First-principles data

crystal & space group & case & theory & remark & result \\
\hline
tetragonal MoGe2 & - & +1.2% biaxial strain parallel to (100) & DFT-r2SCAN & - & N(E) within ~0.2 eV of EF 0.189 states/eV per atom; Fermi velocity averaged over the Fermi surface 4.043 10⁵ m/s; strain energy per atom 5.052 meV per atom; half-trace of the in-plane stress tensor (compression negative) 4.374 GPa \\
NiAu3In & I4mm & +1% biaxial strain in the (100) plane & DFT-PBEsol & - & N(E) within ~0.2 eV of EF 0.523 states/eV per atom; strain energy per atom 0.131 meV per atom; half-trace of the in-plane stress tensor (compression negative) 0.240 GPa \\
tetragonal Tl4Se5Te & I4/m & at 0.5 GPa & vdW-DF & - & N(E) within ~0.2 eV of EF 0.532 states/eV per atom \\
tetragonal AgCuPS4 & I-4 & (001) plane strained biaxially by +1.5%, remaining dimensions unchanged & DFT-PBEsol & doubtful: the average over energy may be far from the value at the Fermi level itself, and can even change the other way & N(E) within ~0.2 eV of EF 0.646 states/eV per atom \\
rhombohedral CaPdSnGe & R3m & - & DFT-PBEsol & - & N(E) within ~0.2 eV of EF 0.420 states/eV per atom; Fermi velocity averaged over the Fermi surface 5.336 10⁵ m/s \\
SrPd2AsP3 & Imm2 & +1.6% biaxial strain in the (010) plane & DFT (LDA) & - & N(E) within ~0.2 eV of EF 0.232 states/eV per atom; strain energy per atom 5.385 meV per atom; half-trace of the in-plane stress tensor (compression negative) 2.563 GPa \\
tetragonal SrPd2SnP & I4mm & (001) plane strained biaxially by +2.4%, remaining dimensions unchanged & DFT-PBEsol & - & N(E) within ~0.2 eV of EF 0.453 states/eV per atom; strain energy per atom 13.24 meV per atom; half-trace of the in-plane stress tensor (compression negative) 4.231 GPa \\
trigonal Hf3S3Se2Te & P3m1 & - & HSE06+D3(BJ) & - & N(E) within ~0.2 eV of EF 0.142 states/eV per atom \\
VCu2Ge & I4/mmm & +2% uniaxial strain along [110] & MS-PBEl & - & N(E) within ~0.2 eV of EF 0.796 states/eV per atom; Fermi velocity averaged over the Fermi surface 3.724 10⁵ m/s \\
hexagonal ZrFeSb & P63mc & - & SCAN+rVV10 & - & N(E) within ~0.2 eV of EF 0.408 states/eV per atom; spin polarization near the Fermi level -14.66 %; max. atomic spin moment ms 1.922 μ_B \\
tetragonal AgCu3In3 & I4mm & - & DFT-HSE06 & doubtful: it relaxed to a cell whose proportions differ from the given one's by over 8% & N(E) within ~0.2 eV of EF 0.330 states/eV per atom \\
tetragonal Sc4BiS3 & I4/mmm & +1% [110] uniaxial strain & DFT (LDA) & - & N(E) within ~0.2 eV of EF 0.500 states/eV per atom \\